[DFT-LDA] chalcopyrite GaCuSe2 [I-42d] (remark: doubtful: it includes the strain energy of another functional's geometry): formation energy = -0.44 eV per atom [expt.: formation enthalpy -316.6 kJ/mol]
[PET-MAD-S 1.6 (machine-learned potential)] AgKLi2F4 [I-4]: bulk modulus = 45 GPa
[mBJ] MgZnSnO4 [Imma]: theoretical band gap = 2.58 eV
[PET-OMat-S (machine-learned potential)] NiAs-type MgTe [P63/mmc], Se substituting for Te, 1 in 24: substitution energy = -0.60 eV